First-principles data

* Cs2ZnGe3S8 (P2_1/c, no. 14): revPBE+D3 (remark: it relaxed far from the starting structure) formation energy -0.76 eV atom⁻¹
* KSb5S8 (Pc): r2SCAN+rVV10 formation energy -0.49 eV atom⁻¹
* Ti2InC MAX phase: r2SCAN+rVV10 formation energy -0.81 eV atom⁻¹
* monoclinic chromium monosulfide: revTPSS formation energy -0.53 eV atom⁻¹; vs lab value: formation enthalpy -155.6 kJ/mol, or -0.8063 eV/atom (monoclinic, 298 K)